Task: estimate the GGA-PBEsol result for Cu2GaAlS4 [I-4] (-1.5% uniaxial strain along [110]).
Answer: direction-averaged hole mass m_h (harmonic mean) 0.505 mₑ, energy relative to the unstrained structure 1.369 meV/atom and stress along the uniaxial loading direction (positive for tension) -1.536 GPa

Q: What does rev-vdW-DF2 give for Cd2HfZrN4 [P2/m] (remark: doubtful)?
A: The direction-averaged hole mass m_h (harmonic mean) is 0.609 mₑ.